DFT results

| Compound | Case | Functional | Remark | Result |
|---|---|---|---|---|
| AlN in the flat-layer P6_3/mmc-type hexagonal structure (planarity imposed), with Ca on 8.33% and Si on 8.33% of cation sites | stress-free, one quasi-random Al40Ca4Si4N48 cell | r²SCAN+rVV10 | - | effective coordination number of N 4.4; average bond distance of N to its bonded neighbors 1.950 Å |
| the aqueous cleavage of the Ge-H bond of GeH(GeH3)2-H (a cluster model of germanium) by water | 6 further explicit waters, in pure water, direct path with no adduct | PBE0-D3(BJ)/SMD//B3LYP-D4 | this method missed its lab check; the change with temperature is unreliable; ωB97M-V's barriers for Ge and SiGe are far above those from measured etch rates | lg(k/s⁻¹) per bond from Eyring theory in pure H2O at 80 °C -16.0; lg(k/s⁻¹) per bond from Eyring theory in pure H2O at 160 °C -12.2 |